First-principles data

At the DFT-PBEsol level, Ti4N (Cmce) (on the lattice of Zr4N) shows a density of states N(E) averaged over approximately E_F ± 0.2 eV of 0.877 states/eV per atom.
According to HSE06+D3(BJ), trigonal Mg4S2SeTe (P3m1, trigonal) has a calculated minimum vertical band gap of 2.298 eV.
According to rVV10, tetragonal Hf2TiRu (P4/mmm, tetragonal) (biaxially strained by +0.75% in the (001) plane) has a density of states N(E) averaged over approximately E_F ± 0.2 eV of 1.346 states/eV per atom and an average Fermi velocity of 2.827 10⁵ m/s.
According to PBEsol+SOC, tetragonal HoPo (I4/mmm, tetragonal) (biaxially strained by +3% in the (001) plane) has a density of states N(E) averaged over approximately E_F ± 0.4 eV of 2.413 states/eV per atom, a largest atomic spin magnetic moment of 3.172 μ_B and a maximum absolute m_orb over all atomic sites of 3.818 μ_B.